{"compound": "CN2Ti3", "space_group": "#129", "method": "DFT (r2SCAN)", "length of lattice vector a [Å]": 3.013, "c-axis lattice parameter [Å]": 12.81, "D_calc [g/cm³]": 5.245, "⟨dNN⟩ [Å]": 2.112, "minimum distance between any two atoms [Å]": 2.098}
{"compound": "Al2O5Si", "space_group": "#58", "system": "Te_Si, substitution level 1/4", "method": "r²SCAN+D4", "calculated max. energy gap near EF [eV]": 4.133, "calculated energy gap between occupied and unoccupied states [eV]": 4.133, "observed": "undoped Al2O5Si (andalusite, Pnnm): band gap 9.2 eV (300 K, normal-incidence specular reflectance)"}